With PBE, we obtain for YAl2SiGe in P-3m1 (superlattice with 2/2 periodicity) a near-Fermi-level density of states (DOS, window half-width ≈ 0.4 eV) of 0.288 states/eV per atom.
With r²SCAN, we obtain for SrCaScReO6 in F-43m (superlattice with 1/1 periodicity) a near-Fermi-level density of states (DOS, window half-width ≈ 0.4 eV) of 0.246 states/eV per atom.
With PBEsol, we obtain for Cu3TeSe in Pmm2 (3 + 3 superlattice) a near-Fermi-level density of states (DOS, window half-width ≈ 0.4 eV) of 0.415 states/eV per atom.
Calculations on V2SSeTe2 in P3m1 with r2SCAN+rVV10 yield a near-Fermi-level density of states (DOS, window half-width ≈ 0.4 eV) of 0.333 states/eV per atom, a spin polarization near the Fermi level of -7.62 % and a maximum spin magnetic moment on a single atom of 1.054 μB.